Q: What does DFT-r2SCAN give for the neutral H interstitial (H(i)) in rhombohedral Mg4 Pd3 (space group R-3) (28-atom cell)?
A: The largest atomic shift in the host crystal is 0.114 Å.

Task: estimate the DFT-r2SCAN result for a neutral vacant Zr site (Va(Zr)) (site 3 of 3) in trigonal Ga6 N1 Zr10 (space group P-31m) (34-atom cell).
Answer: largest atomic shift in the host crystal 0.304 Å